Computed values

1. fluorite-type PtAl2 (Fm-3m, cubic), under uniaxial strain of -2.4% in the [001] direction: LDA calculated band gap 0.0 eV; vs observed: unstrained PtAl2 (Fm-3m): band gap 0 eV (a metal, no gap)